First-principles data

LDA (VWN) predicts that Mn₂FeCo (space group P4/mmm, No. 123) (uniaxial [001] strain of +1%) has a theoretical band gap of 0.00 eV. HSE06@PBE predicts that Cs₄MgAs₂Cl₁₂ (space group R-3m, No. 166) (biaxially strained by +1% in the (10-10) plane) has a theoretical band gap of 4.16 eV. r²SCAN predicts that CdInS2Cl (space group P2/m) has a theoretical band gap of 1.08 eV. r2SCAN+D3(BJ) gives Al₃P₂As (space group P3m1, No. 156) a theoretical band gap of 1.68 eV. vdW-DF-cx predicts that Sc3AlN4 (space group C2/m) (-2.4% biaxial strain in the (001) plane, other dimensions held) (remark: doubtful: the gap is so narrow that the bands may be crossed or inverted) has a theoretical band gap of 0.13 eV. PBE0 gives Ge₃Sn (space group P-3m1, No. 164) (biaxially strained by +1.6% in the (0001) plane) (remark: doubtful: the step to a band edge, which was taken from another method's bands, may not hold here) a theoretical band gap of 0.49 eV. optB88-vdW predicts that L10 MnGa (space group P4/mmm) has a theoretical band gap of 0.00 eV. GGA-PBEsol predicts that Cr₂GeO₄F₂ (space group Pnma, No. 62) (same cell size and shape as V₂GeO₄F₂) has a theoretical band gap of 1.08 eV. mBJ gives tantalum(V) oxide (Ta₂O₅) (space group Pbam, No. 55) a theoretical band gap of 4.26 eV. When Ta2O5 (phase not stated) is measured, the band gap is 4.0 eV (n-type). HSE predicts that Al₂PSb (space group R3m, No. 160) (P = 8 GPa) has a theoretical band gap of 0.76 eV. r²SCAN predicts that cristobalite-like germanium(IV) selenide (space group I-42d, No. 122) has a theoretical band gap of 1.71 eV. Experiment gives GeSe2 (amorphous) an optical gap of 2.18 eV (298 K, Tauc gap). DFT-LDA gives B2 NiMn a theoretical band gap of 0.00 eV. When NiMn (L1_0, P4/mmm) is measured, the band gap is 0 eV (a metal, no gap).